Within DFT-PBEsol, a neutral As-on-Sn antisite in chalcopyrite CdSnAs2 [I-42d] (32-atom cell, from the pure elements) is found to have a formation energy of 1.10 eV.
Within PBE+D3(BJ), Te5Se [C2] is found to have a mixing enthalpy (reference states: Se and Te, both in space group P3121) of -3.334 meV atom⁻¹.
Within WC, the orthorhombic Al1 As2 In2 Sb1(100) surface [Imm2, No. 44] (4.3 Å thick layer) (remark: doubtful: it includes the strain energy of another functional's geometry) is found to have a surface energy σ of 0.49 J m-2.
Within HSE06@PBE, a freestanding sheet of monoclinic Cl3 Ga4 N3 [Cm, No. 8] (1-layer-thick film) (remark: doubtful) is found to have a valence band maximum below the vacuum level of 7.58 eV.